Compound	Space group	Case	Theory	Result
Ca₂NH	P6̄m2	under 6 GPa pressure	r²SCAN	direction-averaged hole mass mh (harmonic mean) 1.368 mₑ
L21 VMn₂Si	-	-	MACE-MPA-0 (machine-learned potential)	formation energy from the elements -0.55 eV per atom
MnFePtNi₉	Amm2	-	SevenNet-0 (machine-learned potential)	K0 195 GPa
HfTe₂	Pa3̄	-	r2SCAN+D3(BJ)	mean atomic volume 29.3 Å^3/atom